DFT results

[vdW-DF2] BiAsTe (space group No. 62): formation energy = 0.0 eV/atom